Within r2SCAN, Rh2Ir3 [I4/mmm, tetragonal] is found to have a modulus of rigidity (G) of 207 GPa, an E of 516 GPa, a Poisson's ratio ν of 0.25, a crystal density of 18.6 g cm⁻³, a bulk modulus under hydrostatic loading of 340 GPa and an AU of 0.19. Within r2SCAN+rVV10, TaNb2Te6 [C2/m, monoclinic] is found to have an E_form of -0.48 eV atom⁻¹. Nb2V3Si [P63/mmc, hexagonal] was studied in r2SCAN, where its E_form equals -0.36 eV atom⁻¹. Within r2SCAN+rVV10 shifted to the HSE06 gap, CsTlAsH [P3m1, trigonal] is found to have an ordinary refractive index at 589 nm of 3.78 and a real part of the refractive index for E ∥ c at 589 nm of 2.90. Zr4IrSi [P4/mcc, tetragonal] was studied in r2SCAN, where its CIELAB lightness L* equals 78, its CIELAB a* equals -2, its colour coordinate b* equals 10 and its C* value in CIELAB color space equals 10. Within r2SCAN, CuPSe3 [P42/mnm, tetragonal] is found to have a ratio of bulk modulus to shear modulus of 2.09, a compressional wave velocity of 3.04 km/s, a shear wave velocity of 1.64 km/s, an average sound velocity of 1.83 km/s, a θD of 188 K and a κL,min of 0.42 W/m-K. Within r2SCAN, Np3HfZr2N6 [C2/m, monoclinic] is found to have a DOS at the Fermi level of 0.43 per eV per atom. Y2ScPt7P3 [I-4m2] was studied in r2SCAN, where its calculated bandgap equals 0.00 eV. Sr10As4O3 [I4/mmm, tetragonal] was studied in r2SCAN+rVV10, where its interband contribution to ε2 at 3 eV equals 4.6 and its interband contribution to ε2 at 5 eV equals 5.9. Within r2SCAN+rVV10, tin(IV) dichloride difluoride (SnCl2F2) [P-1, triclinic] is found to have an E_above_hull of 37 meV/atom, a cohesion energy of 3.51 eV atom⁻¹, a crystal density of 3.42 g cm⁻³ and a formation enthalpy with spin-orbit coupling of -1.932 eV atom⁻¹. tin monotelluride (SnTe) [Pm-3m, cubic] was studied in r2SCAN+rVV10, where its mean Bader charge on tin atoms equals 0.62 e and its mean Bader charge on tellurium atoms equals -0.62 e. Within r2SCAN, La8AuZn2 [C2/m, monoclinic] is found to have a stiffness matrix element C11 of 55.2 GPa, a stiffness matrix element C12 of 28.5 GPa, a stiffness matrix element C13 of 28.3 GPa, a stiffness matrix element C22 of 57.0 GPa, a stiffness matrix element C23 of 28.7 GPa and a stiffness matrix element C33 of 52.6 GPa. Mg3RhIn2 [Cmmm, orthorhombic] was studied in r2SCAN, where its interband contribution to ε2 at 0.5 eV equals 114, its interband contribution to ε2 at 0.75 eV equals 77, its interband contribution to ε2 at 1 eV equals 44, its interband contribution to ε2 at 1.25 eV equals 30, its interband contribution to ε2 at 1.5 eV equals 25 and its interband contribution to ε2 at 2 eV equals 14. Cs2HgGeTe4 [I-42m, tetragonal] was studied in r2SCAN+rVV10, where its germanium 4p occupation number per atom equals 2.4, its tellurium 5s occupation number per atom equals 1.8, its centre of gravity of the occupied Te 5s states with respect to the top of the valence band equals -10.32 eV, its tellurium 5p occupation number per atom equals 4.7 and its centre of gravity of the occupied Te 5p states with respect to the top of the valence band equals -1.55 eV. Within r2SCAN, La4FeIn [Immm, orthorhombic] is found to have an E_form of -0.18 eV atom⁻¹. RhPdB [C2/m, monoclinic] was studied in r2SCAN, where its average Bader volume of Rh equals 14.2 Å3, its average Bader volume of Pd equals 14.8 Å3 and its average Bader volume of B equals 6.2 Å3.